First-principles data

| Crystal | Space group | System | Functional | Remark | Result |
|---|---|---|---|---|---|
| orthorhombic Hf2CrN3(001) slab | Immm, #71 | 9.2 Å thick layer | N12 | - | work function 3.32 eV |
| Ti6InGaSe | F-43m | - | HSE06 hybrid DFT | doubtful: the gap is so narrow that the bands may be crossed or inverted | theoretical band gap 0.08 eV |
| tetragonal In4GaAs5(100) slab | I-4, #82 | 9.5 Å thick layer | WC | - | electron affinity 3.69 eV |
| orthorhombic Mg2SiO4 | Cmc21, #36 | magnesium-site rhenium (4-fold site), sublattice concentration 1/12 | r2SCAN meta-GGA | - | net spin moment of the cell 3 μB |
| tetragonal Pd6AuAg | P4/mmm, #123 | neutral antisite silver on the gold sublattice, pure-element reservoirs, 32-atom supercell | PET-MAD-S 1.6 (machine-learned potential) | - | formation energy 0.08 eV |
| Mg3La4Co2 | P2/m | neutral La vacancy (15-fold site), 36-atom cell, from the pure elements | AM05 | doubtful: it includes the strain energy of another functional's geometry | formation energy 2.54 eV |
| tetragonal Zr2Pd9Cu | P4/mmm, #123 | zirconium-site titanium, sublattice concentration 1/4 | r2SCAN meta-GGA | - | substitution energy 0.79 eV |
| tetragonal FeGaAl(110) slab | I4mm, #107 | 10.7 Å thick layer | r2SCAN meta-GGA | - | surface energy 1.28 J/m² |
| monoclinic In3GaAl8As12 | Cm, #8 | - | DFT-LDA | - | hole mass (harmonic mean over directions) 0.173 m_e |
| hexagonal Sr3Ca3SnSi2 | P-62c, #190 | - | DFT (PBEsol) | - | volume 30.9 Å³ per atom |
| monoclinic PdNb2S6 | C2/m, #12 | niobium-site titanium, sublattice concentration 1/6 | HSE06+D3(BJ) | doubtful: it includes the strain energy of another functional's geometry | substitution energy -0.04 eV |
| Ti2ZnSn | P4/mmm | - | r2SCAN meta-GGA | - | lattice constant a 4.053 Å; lattice constant c 4.151 Å |
| hexagonal CaYPd4Ga2 | P-6m2, #187 | - | vdW-DF3-opt1 | - | density of states within about 0.4 eV of the Fermi level 0.481 states/eV per atom |
| cubic BaSnO3 | - | barium-site scandium, 25% Sc doping | r2SCAN meta-GGA | doubtful: the result may have an error that comes from the set-up or the analysis | mean distance from the doped site to its 12 nearest neighbours 2.681 Å |
| rhombohedral Y2Se3(10-11) slab | R-3c, #167 | 8.8 Å thick layer | DFT-LDA | doubtful: it includes the strain energy of another functional's geometry | surface energy 0.40 J/m² |
| hexagonal Pt2BiSb | P-6m2, #187 | neutral platinum vacancy, pure-element reservoirs, 32-atom supercell | DFT (PBEsol) | - | formation energy 0.59 eV |